We ran r²SCAN on Mg2CdTi3Ru3Ir3 in Imm2 and found that its electronic density of states near the Fermi level (within about 0.4 eV) is 0.676 states/eV per atom, its max. Γ phonon freq. (computed cell) is 345.5 cm⁻¹ and its ΔH_mix relative to MgTiRuIr (F-43m) and CdTiRuIr (F-43m) is -2.398 meV/atom.
When CoTi2N in Cmcm is calculated with DFT-LDA, the electronic density of states near the Fermi level (within about 0.4 eV) is 0.870 states/eV per atom.
When Au7Cu2 in P-31m is calculated with DFT-LDA, the electronic density of states near the Fermi level (within about 0.4 eV) is 0.270 states/eV per atom.
When Al9CuAg2 in P-3m1 is calculated with HSE (remark: doubtful), the electronic density of states near the Fermi level (within about 0.4 eV) is 0.265 states/eV per atom.
When Ta3Ti3C2N4 in P3m1 (on the lattice of Ti3V3C2N4) is calculated with r2SCAN+SOC, the electronic density of states near the Fermi level (within about 0.4 eV) is 0.313 states/eV per atom.
When FeCo2PtB2 in Fmm2 is calculated with HSE, the electronic density of states near the Fermi level (within about 0.4 eV) is 0.235 states/eV per atom, the spin polarisation of the electronic states near the Fermi level is -17.27 % and the highest spin magnetic moment among all atomic sites is 3.067 μB.
We ran r²SCAN on RuAl in P4/mmm and found that its electronic density of states near the Fermi level (within about 0.4 eV) is 0.734 states/eV per atom.
When LaAgMgCa in Imm2 is calculated with HISS, the electronic density of states near the Fermi level (within about 0.4 eV) is 0.668 states/eV per atom and the ΔH_mix relative to CaMg2La (Fm-3m) and CaAg2La (Fm-3m) is 41.56 meV/atom.